{"compound": "ordered CaHf₀.₅Zr₀.₅Sb₀.₅P₁.₅", "space_group": "No. 6", "method": "DFT (r2SCAN)", "electronic DOS in a window of about ±0.4 eV centered on the Fermi energy [states/eV per atom]": 0.163, "maximum zone-centre vibrational frequency of the computational cell [cm⁻¹]": 314.7, "mixing energy relative to Ca₂HfZrSb₄ and Ca₂HfZrP₄ in the P2/m structure [meV/atom]": 46.51}
{"compound": "Si₅C", "space_group": "No. 187", "system": "uniaxial [11̄00] strain of -2%", "method": "DFT (PBEsol)", "electronic DOS in a window of about ±0.4 eV centered on the Fermi energy [states/eV per atom]": 0.161, "E(ε) − E(0) [meV/atom]": 2.617, "longitudinal stress in uniaxial tension (+) or compression (−) [GPa]": -2.662}
{"compound": "SrNbP₂O₈", "space_group": "No. 12", "method": "r2SCAN+D3(BJ)-ATM", "electronic DOS in a window of about ±0.4 eV centered on the Fermi energy [states/eV per atom]": 0.370}
{"compound": "Ga2SbAs", "space_group": "R3m", "system": "2 + 2 superlattice", "method": "DFT (PBEsol)", "electronic DOS in a window of about ±0.4 eV centered on the Fermi energy [states/eV per atom]": 0.047}
{"compound": "Mn₃InC", "space_group": "No. 221", "method": "LDA (VWN)", "electronic DOS in a window of about ±0.4 eV centered on the Fermi energy [states/eV per atom]": 1.146, "spin polarization near E_F [%]": -30.31, "highest spin magnetic moment among all atomic sites [μ_B]": 2.202}
{"compound": "NiRhPt₄Al₆", "space_group": "No. 139", "method": "DFT (r2SCAN)", "electronic DOS in a window of about ±0.4 eV centered on the Fermi energy [states/eV per atom]": 0.350}
{"compound": "Lu₆P₃TeSe₂", "space_group": "No. 12", "method": "DFT (LDA)", "electronic DOS in a window of about ±0.4 eV centered on the Fermi energy [states/eV per atom]": 0.319}
{"compound": "TiRh₂", "space_group": "No. 10", "method": "WC", "electronic DOS in a window of about ±0.4 eV centered on the Fermi energy [states/eV per atom]": 0.707}
{"compound": "Ge₃As₄", "space_group": "No. 176", "method": "DFT (r2SCAN)", "electronic DOS in a window of about ±0.4 eV centered on the Fermi energy [states/eV per atom]": 0.215}
{"compound": "Ti3AlC", "space_group": "Pm-3m", "method": "HSEsol", "electronic DOS in a window of about ±0.4 eV centered on the Fermi energy [states/eV per atom]": 0.450}
{"compound": "1T-PdS₂", "method": "HSE06+D3(BJ)", "electronic DOS in a window of about ±0.4 eV centered on the Fermi energy [states/eV per atom]": 0.213}
{"compound": "ordered Ba₀.₅Sr₀.₅In₀.₂₅Ga₀.₇₅Al", "space_group": "No. 107", "system": "under +1.5% shear between [110] and [001]", "method": "DFT (r2SCAN)", "electronic DOS in a window of about ±0.4 eV centered on the Fermi energy [states/eV per atom]": 0.290, "E(ε) − E(0) [meV/atom]": 0.501, "shear stress [GPa]": 0.390}
{"compound": "KF₂", "space_group": "No. 139", "method": "DFT (PBEsol)", "remark": "doubtful: the average over energy may be far from the value at the Fermi level itself, and can even change the other way", "electronic DOS in a window of about ±0.4 eV centered on the Fermi energy [states/eV per atom]": 0.899}
{"compound": "CaZn₅Te₆", "space_group": "No. 162", "method": "hybrid DFT (HSE06)", "electronic DOS in a window of about ±0.4 eV centered on the Fermi energy [states/eV per atom]": 0.300, "maximum zone-centre vibrational frequency of the computational cell [cm⁻¹]": 224.7}
{"compound": "MgRhN", "space_group": "No. 123", "method": "DFT (PBEsol)", "electronic DOS in a window of about ±0.4 eV centered on the Fermi energy [states/eV per atom]": 0.531, "maximum zone-centre vibrational frequency of the computational cell [cm⁻¹]": 797.3}
{"compound": "SnC", "space_group": "No. 8", "method": "DFT (r2SCAN)", "electronic DOS in a window of about ±0.4 eV centered on the Fermi energy [states/eV per atom]": 0.200, "maximum zone-centre vibrational frequency of the computational cell [cm⁻¹]": 978.3}